Ca2PdAu3In2 in P3m1
functional: r²SCAN
bulk modulus: 78 GPa

CsCmPo2 in No. 166
functional: r²SCAN+rVV10
sizes of spin moments (with spin-orbit coupling, Cm): 6.73 μB

Sr2PtGa4Ge3 in No. 115
functional: r²SCAN
interband ε2 (0.5 eV): 72
interband ε2 (0.75 eV): 35
interband ε2 (1 eV): 27
interband ε2 (1.25 eV): 29
interband ε2 (1.5 eV): 24
interband ε2 (2 eV): 25

SrCaAg2P2 in P-3m1
functional: r²SCAN
shear modulus: 38.8 GPa
Young's modulus: 97.1 GPa
Poisson ratio: 0.25
density: 5.09 g/cm³
hydrostatic bulk modulus: 60.9 GPa
universal anisotropy index: 0.44